{"compound": "Sr2Pt4Si3", "space_group": "C2", "system": "neutral Si-on-Pt antisite (3-fold site), 36-atom cell", "method": "DFT-LDA", "density of states within about 0.4 eV of the Fermi level [states/eV per atom]": 0.513}
{"compound": "A15 Nb3Al", "space_group": "Pm-3n", "system": "Zn substituting for Nb, 1 in 24", "method": "HSE", "density of states within about 0.4 eV of the Fermi level [states/eV per atom]": 0.748}
{"compound": "orthorhombic NiRhNb", "space_group": "Amm2, no. 38", "system": "titanium on the niobium site (TiNb) (next to 2 Nb, 4 Ni and 6 Rh), x_Ti = 12.5%", "method": "GGA-PBEsol", "density of states within about 0.4 eV of the Fermi level [states/eV per atom]": 0.709}
{"compound": "tetragonal Cu3SbSe4", "space_group": "I-42m, no. 121", "system": "bismuth on the antimony site (BiSb), 1 of 4 replaced", "method": "HSE", "density of states within about 0.4 eV of the Fermi level [states/eV per atom]": 0.198}
{"compound": "Sr2CuO3", "space_group": "Immm", "system": "Ag substituting for Sr, 1 in 10", "method": "r2SCAN+SOC", "density of states within about 0.4 eV of the Fermi level [states/eV per atom]": 0.100}
{"compound": "orthorhombic Bi2GaZr2Hf4", "space_group": "Amm2, no. 38", "method": "MS1", "remark": "doubtful: the cell isn't fully relaxed", "density of states within about 0.4 eV of the Fermi level [states/eV per atom]": 0.403, "energy of mixing from Hf6GaBi2 and Zr6GaBi2 in the P-62m structure [meV/atom]": -32.11}
{"compound": "cubic CoFe2Ge", "space_group": "F-43m, no. 216", "system": "scandium on the cobalt site (ScCo), 1 of 8 replaced", "method": "r2SCAN+rVV10", "density of states within about 0.4 eV of the Fermi level [states/eV per atom]": 0.603, "spin polarisation near the Fermi level [%]": -35.42, "net spin moment of the cell [μB]": 45.4, "largest spin moment on one atom [μB]": 2.894}
{"compound": "orthorhombic CuAgLi4", "space_group": "Amm2, no. 38", "method": "GGA-PBEsol", "density of states within about 0.4 eV of the Fermi level [states/eV per atom]": 0.347}
{"compound": "monoclinic LaBa3S4", "space_group": "P2/c, no. 13", "method": "GGA-PBEsol", "density of states within about 0.4 eV of the Fermi level [states/eV per atom]": 0.286}
{"compound": "2H-tantalum disulfide", "system": "chlorine on the sulfur site (ClS), 1 of 16 replaced", "method": "SCAN+rVV10", "remark": "doubtful: the cells may differ in a second way, such as a distortion that only some of them made, so their differences needn't come from the stated change", "density of states within about 0.4 eV of the Fermi level [states/eV per atom]": 0.465}
{"compound": "In3Ga3AsSb5", "space_group": "Cm", "method": "optB88-vdW", "density of states within about 0.4 eV of the Fermi level [states/eV per atom]": 0.084}
{"compound": "hexagonal ordered Ta0.375Nb0.625N", "space_group": "P-6m2, no. 187", "system": "carbon on the nitrogen site (CN) (site 1 of 4), x_C = 12.5%", "method": "r²SCAN", "density of states within about 0.4 eV of the Fermi level [states/eV per atom]": 0.220}
{"compound": "RhAl5", "space_group": "I4/mcm", "system": "neutral Al vacancy (2-fold site), 48-atom cell", "method": "DFT-LDA", "density of states within about 0.4 eV of the Fermi level [states/eV per atom]": 0.371}
{"compound": "trigonal Ga2Sc4CN", "space_group": "P-3m1, no. 164", "method": "DFT-LDA", "density of states within about 0.4 eV of the Fermi level [states/eV per atom]": 0.580}
{"compound": "MnNi6Sb", "space_group": "P-6m2", "system": "Mg substituting for Mn, 25% Mg", "method": "N12", "remark": "not the ground state", "density of states within about 0.4 eV of the Fermi level [states/eV per atom]": 1.085, "spin polarisation near the Fermi level [%]": 4.39, "net spin moment of the cell [μB]": 13.13, "largest spin moment on one atom [μB]": 3.288}
{"compound": "orthorhombic MoV2B4", "space_group": "Immm, no. 71", "method": "HSE12s", "density of states within about 0.4 eV of the Fermi level [states/eV per atom]": 0.313}
{"compound": "tetragonal IrMnHf2", "space_group": "P4/mmm, no. 123", "system": "cobalt on the iridium site (CoIr), 1 of 8 replaced", "method": "r2SCAN+rVV10", "density of states within about 0.4 eV of the Fermi level [states/eV per atom]": 0.380, "spin polarisation near the Fermi level [%]": 11.59, "net spin moment of the cell [μB]": 1.009, "largest spin moment on one atom [μB]": 1.497}
{"compound": "Ta2W3S9Se", "space_group": "R3m", "method": "r²SCAN", "density of states within about 0.4 eV of the Fermi level [states/eV per atom]": 0.268}
{"compound": "tetragonal CuSr2Ba2", "space_group": "P4/mmm, no. 123", "method": "r²SCAN", "density of states within about 0.4 eV of the Fermi level [states/eV per atom]": 1.054}
{"compound": "orthorhombic Ca5Si2Bi", "space_group": "Fmmm, no. 69", "system": "neutral bismuth-on-calcium antisite defect (BiCa) (9-fold site), supercell of 32 atoms", "method": "r²SCAN", "density of states within about 0.4 eV of the Fermi level [states/eV per atom]": 0.289}
{"compound": "cubic ZnFe4Ta", "space_group": "F-43m, no. 216", "method": "OFR2", "density of states within about 0.4 eV of the Fermi level [states/eV per atom]": 0.657, "spin polarisation near the Fermi level [%]": 3.59, "largest spin moment on one atom [μB]": 1.814}
{"compound": "orthorhombic Ge5Si2C", "space_group": "Cmm2, no. 35", "system": "arsenic on the carbon site (AsC), 1 of 4 replaced", "method": "DFT-LDA", "density of states within about 0.4 eV of the Fermi level [states/eV per atom]": 0.163}
{"compound": "tetragonal Ni5Pd2Fe", "space_group": "I4/mmm, no. 139", "system": "neutral missing nickel atom (VNi) (next to 4 Fe and 8 Ni), supercell of 32 atoms", "method": "HISS", "remark": "doubtful: the cells may be in different spin or electronic states, so their differences needn't come from the stated change", "density of states within about 0.4 eV of the Fermi level [states/eV per atom]": 0.275, "spin polarisation near the Fermi level [%]": -14.97, "net spin moment of the cell [μB]": 32.3, "largest spin moment on one atom [μB]": 3.326}
{"compound": "tetragonal NiPdPtMo", "space_group": "P4mm, no. 99", "system": "silver on the platinum site (AgPt), 1 of 8 replaced", "method": "DFT-LDA", "density of states within about 0.4 eV of the Fermi level [states/eV per atom]": 0.883}